DFT results

DFT-LDA predicts that a neutral Zr vacancy (V_Zr) in TiZrN2 (space group #123) (32-atom cell, from the pure elements) (remark: doubtful: it includes the strain energy of another functional's geometry) has a defect formation energy of 4.8 eV.

SevenNet-0+D3(BJ) (machine-learned potential) predicts that a neutral Y vacancy (V_Y) in Y2La4O9 (space group #2) (30-atom cell, from the pure elements) has a defect formation energy of 12.1 eV.